Calculated properties

We ran r2SCAN with independent particles and HSE06's gap, where absorption reaches 1 per μm on CaB2C6 (space group Fmm2, No. 42) (gap: HSE06, wavelength: 589, thickness: 500) and found that its absorption onset (α = 1 μm⁻¹) is 1.04 eV.
We ran r2SCAN with independent particles and HSE06's gap, where absorption reaches 1 per μm on BaGa2GeSe6 (space group P1) (gap: HSE06, wavelength: 589, thickness: 500) and found that its absorption onset (α = 1 μm⁻¹) is 2.97 eV.
We ran r2SCAN with independent particles and HSE06's gap, where absorption reaches 1 per μm on Y2TiWO8 (space group C2) (gap: HSE06, wavelength: 589, thickness: 500) (remark: by direct transitions alone, 0.36 eV above the indirect gap) and found that its absorption onset (α = 1 μm⁻¹) is 4.74 eV.
When the silver magnesium indium telluride AgMg2InTe4 (space group I-42m, No. 121) (gap: HSE06, wavelength: 589, thickness: 500) is calculated with r2SCAN+rVV10 with independent particles and HSE06's gap, where absorption reaches 1 per μm, the absorption onset (α = 1 μm⁻¹) is 2.08 eV.
We ran r2SCAN+U with independent particles and HSE06's gap, where absorption reaches 1 per μm on the magnesium iron oxide Mg3FeO4 (space group C2/m, No. 12) (gap: HSE06, wavelength: 589, thickness: 500) (remark: 1.53 eV above the gap) and found that its absorption onset (α = 1 μm⁻¹) is 4.42 eV.
We ran r2SCAN with independent particles and G0W0's gap, where absorption reaches 1 per μm on the titanium tin oxide TiSn2O6 (space group P42/mnm, No. 136) (gap: G0W0, wavelength: 589, thickness: 500) (remark: 0.87 eV above the gap) and found that its absorption onset (α = 1 μm⁻¹) is 4.82 eV.